Calculated properties

Within rev-vdW-DF2, CHC(C)OH/Ir(211) is found to have a net Bader charge on the adsorbate of -0.42 e, a work function change on adsorption (one adsorbate per 1.09 nm²) of -0.32 eV and a highest harmonic wavenumber of the adsorbate of 3406 cm-1.
Hf(NEt2)4 adsorbed on bare TiN(100) (intact molecule, surface coverage 0.56 nm^-2) was studied in r2SCAN+rVV10, where its net Bader charge on the adsorbate equals -0.17 e and its work function change on adsorption equals -0.35 eV.
RuCp2 adsorbed on a free monolayer of MoS2 (coverage 0.72 per nm², intact) was studied in r2SCAN+rVV10, where its net Bader charge on the adsorbate equals 0.03 e and its vacuum level shift on adsorption equals -0.21 eV.
Within rev-vdW-DF2, H adatom on Al-terminated Al$_3$Ta(110) is found to have a net Bader charge on the adsorbate of -0.85 e, a work function change on adsorption (one adsorbate per 1.4 nm²) of 0.07 eV and a highest harmonic wavenumber of the adsorbate of 1109 cm-1.
atomic S adsorbed on fluorinated monoclinic HfO2(-111), with 18.3 F per nm² (θ = 0.76 nm⁻²) was studied in r2SCAN+rVV10 (remark: the surface is metastable, as it has a lower form; a bond of the surface opens), where its net Bader charge on the adsorbate equals -0.02 e, its vacuum level shift on adsorption equals -0.64 eV and its magnitude of the adsorbate's Hirshfeld spin moment equals 0.00 μB.
N2 adsorbed on hydroxylated bixbyite Y2O3(111), with 3.1 bridging OH per nm² (coverage 0.52 per nm², intact) was studied in r2SCAN+rVV10, where its net Bader charge on the adsorbate equals -0.03 e and its vacuum level shift on adsorption equals -0.02 eV.
Ta(NMe2)5 adsorbed on Si(100)-(2×1), with one OH and one H on each dimer, and every OH on the same side of the row (coverage 0.85 per nm², intact) was studied in r2SCAN+rVV10, where its net Bader charge on the adsorbate equals 0.06 e and its vacuum level shift on adsorption equals -0.35 eV.
PF3 adsorbed on Co/Si-terminated CoSi(100) precovered with 15.4 Si per nm² (1.56 nm² cell) was studied in rev-vdW-DF2 (remark: the layer is metastable), where its net Bader charge on the adsorbate equals -0.08 e, its work function change on adsorption equals 0.30 eV and its highest harmonic wavenumber of the adsorbate equals 795 cm-1.
ZnEt2 adsorbed on bare AlN(10-10) (coverage 0.59 per nm², intact) was studied in r2SCAN+rVV10 (remark: at best metastable, as a reacted form is lower in r2SCAN+rVV10), where its net Bader charge on the adsorbate equals -0.22 e and its vacuum level shift on adsorption equals -0.31 eV.
Within r2SCAN+rVV10, HBr adsorbed on amorphous Al2O3 with 7.2 F per nm² (coverage 0.90 per nm², intact) (remark: one small patch, and a learned potential made the glass; the surface is metastable, as it has a lower form; a bond of the surface opens) is found to have a net Bader charge on the adsorbate of 0.01 e and a vacuum level shift on adsorption of -0.04 eV.
trimethylaluminum (TMA) adsorbed on clean InAs(110) (intact molecule, surface coverage 0.64 nm^-2) was studied in r2SCAN+rVV10, where its net Bader charge on the adsorbate equals 0.05 e and its vacuum level shift on adsorption equals 0.05 eV.
Within rev-vdW-DF2, star-C4 adsorbed on Ru(0001) (star-C4: three bare carbon atoms around a fourth) is found to have a net Bader charge on the adsorbate of -1.42 e, a work function change on adsorption (one adsorbate per 1.02 nm²) of 0.21 eV and a highest harmonic wavenumber of the adsorbate of 937 cm-1.
Within rev-vdW-DF2, Ta(CH$_3$NCH$_2$)(N(CH$_3$)$_2$) adsorption on Si-terminated TaSi$_2$(10-12) is found to have a net Bader charge on the adsorbate of -0.18 e, a work function change on adsorption (one adsorbate per 1.53 nm²) of -1.02 eV and a highest harmonic wavenumber of the adsorbate of 3012 cm-1.
Within r2SCAN+rVV10, ZnEt2 adsorbed on bare amorphous InGaZnO4 (intact molecule, surface coverage 0.86 nm^-2) (remark: one small patch, and a learned potential made the glass; at best metastable, as a reacted form is lower in r2SCAN+rVV10) is found to have a net Bader charge on the adsorbate of 0.19 e and a vacuum level shift on adsorption of -0.69 eV.
adsorbed SiClF$_2$ on silicon-terminated MoSi$_2$(10-11) (hexagonal polymorph) was studied in rev-vdW-DF2 (remark: some starts fell apart, so it may be short-lived), where its net Bader charge on the adsorbate equals -0.39 e, its work function change on adsorption (one adsorbate per 1.07 nm²) equals 0.62 eV and its highest harmonic wavenumber of the adsorbate equals 825 cm-1.
adsorbed H$_2$ on β-Ga$_2$O$_3$(010) after fluorination to 2.9 terminal plus 8.7 bridging F per nm² (intact molecule, surface coverage 0.73 nm^-2) was studied in r2SCAN+rVV10 (remark: the surface is metastable, as it has a lower form), where its net Bader charge on the adsorbate equals 0.06 e and its vacuum level shift on adsorption equals -0.18 eV.
Within rev-vdW-DF2, W((CH3)3CN)2(CH3NCH2)(N(CH3)2) adsorbed on W(110) is found to have a net Bader charge on the adsorbate of -1.61 e, a work function change on adsorption (one adsorbate per 1.78 nm²) of -1.29 eV and a highest harmonic wavenumber of the adsorbate of 3077 cm-1.
CoCp(CO)2 adsorbed on bare Ge(100), with buckled dimers (p(2×2)) (intact molecule, surface coverage 0.78 nm^-2) was studied in r2SCAN+rVV10, where its net Bader charge on the adsorbate equals 0.28 e and its vacuum level shift on adsorption equals -1.08 eV.
Within rev-vdW-DF2, NbH3Cp adsorbed on Si-terminated NbSi2(10-12) (remark: the surface itself rearranges) is found to have a net Bader charge on the adsorbate of -0.40 e, a work function change on adsorption (one adsorbate per 1.53 nm²) of -0.69 eV and a highest harmonic wavenumber of the adsorbate of 3159 cm-1.
Within r2SCAN+rVV10, TDMAHf on a bare aluminum (111) surface (intact molecule, surface coverage 0.91 nm^-2) (remark: some Bader basins are ill defined) is found to have a net Bader charge on the adsorbate of -0.59 e.
Within rev-vdW-DF2, CH$_2$ adsorbed on the TiSi$_2$ (131) facet terminated by silicon and titanium (C54 structure, a axis shortest, c axis longest) is found to have a net Bader charge on the adsorbate of -1.19 e, a work function change on adsorption (one adsorbate per 1.11 nm²) of -0.18 eV and a highest harmonic wavenumber of the adsorbate of 2968 cm-1.
Within r2SCAN+rVV10, H2Se adsorbed on bare anatase TiO2(101) (coverage 0.86 per nm², intact) is found to have a net Bader charge on the adsorbate of 0.10 e and a vacuum level shift on adsorption of -0.36 eV.
MoO(C$_2$H$_4$)Cl$_3$/Mo(110) was studied in rev-vdW-DF2 (remark: some starts fell apart, so it may be short-lived), where its net Bader charge on the adsorbate equals -2.12 e, its work function change on adsorption (one adsorbate per 1.12 nm²) equals -0.50 eV and its highest harmonic wavenumber of the adsorbate equals 3125 cm-1.
Hf(OMe)4 adsorbed on bare β-Mo2N(001) (intact molecule, surface coverage 0.69 nm^-2) was studied in r2SCAN+rVV10 (remark: the surface is metastable, as it has a lower form), where its net Bader charge on the adsorbate equals -0.66 e and its work function change on adsorption equals -0.86 eV.
Ru(cyclo[C(CHCH3)CHCHCHCH])(EtCp) adsorbed on Ru/Si-terminated CsCl-type RuSi(110) was studied in rev-vdW-DF2, where its net Bader charge on the adsorbate equals -0.45 e, its work function change on adsorption (one adsorbate per 1.7 nm²) equals -1.01 eV and its highest harmonic wavenumber of the adsorbate equals 3149 cm-1.
CHCHCCHCH* on the Ni-terminated δ-Ni$_2$Si(100) surface (axes b < a < c) was studied in rev-vdW-DF2, where its net Bader charge on the adsorbate equals -1.36 e, its work function change on adsorption (one adsorbate per 1.05 nm²) equals -0.57 eV and its highest harmonic wavenumber of the adsorbate equals 3019 cm-1.
TaNCl adsorbed on the N termination of epsilon-TaN(10-11) was studied in rev-vdW-DF2, where its net Bader charge on the adsorbate equals 0.04 e, its work function change on adsorption (one adsorbate per 1.12 nm²) equals 0.36 eV and its highest harmonic wavenumber of the adsorbate equals 682 cm-1.
HNMe2 adsorbed on hydroxylated wurtzite ZnO(0001), with 5.6 bridging OH per nm² (coverage 0.92 per nm², intact) was studied in r2SCAN+rVV10 (remark: the slab has an unscreened polarization field; a bond of the surface opens), where its net Bader charge on the adsorbate equals 0.05 e and its vacuum level shift on adsorption equals -0.14 eV.
Within rev-vdW-DF2, Al/Rh-terminated RhAl(110) with adsorbed Rh(C$_2$H$_4$)(PF$_3$)$_2$ is found to have a net Bader charge on the adsorbate of -0.85 e, a work function change on adsorption (one adsorbate per 1.77 nm²) of 0.03 eV and a highest harmonic wavenumber of the adsorbate of 3132 cm-1.
B2 adsorbed on Si-terminated PtSi(011) (axes b < a < c) was studied in rev-vdW-DF2, where its net Bader charge on the adsorbate equals -0.87 e, its work function change on adsorption (one adsorbate per 1.58 nm²) equals 0.02 eV and its highest harmonic wavenumber of the adsorbate equals 1060 cm-1.
atomic H adsorbed on Al-terminated θ-CuAl2(001) precovered with 10.9 O per nm² (periodic surface cell of 1.46 square nanometres) was studied in rev-vdW-DF2 (remark: the surface itself rearranges; the layer has a lower arrangement that the search missed; may include a further rebuilding of the surface), where its net Bader charge on the adsorbate equals -0.52 e, its work function change on adsorption equals -0.10 eV and its highest harmonic wavenumber of the adsorbate equals 1660 cm-1.
Within r2SCAN+rVV10, dimethylaluminium chloride adsorbed on adsorbate-free Pt(111) (intact molecule, surface coverage 0.94 nm^-2) (remark: partly dissociated, with a bond stretched by over 18%) is found to have a net Bader charge on the adsorbate of 1.22 e and a work function change on adsorption of -0.50 eV.